First-principles data

1. GaN (gallium nitride), B–B complex (B_Ga–B_Ga), charge +1, spin 1/2, about C1 symmetry, nucleus: Ga with 4 N at 1.91 to 2.01 Å, 2.01 Å from the atom with the most spin: DD-PBE0 on HSE06 geometries quadrupole coupling eQVzz/h of ⁶⁹Ga 18.3 MHz, net spin on the atom (in its Voronoi cell) -0.004 electrons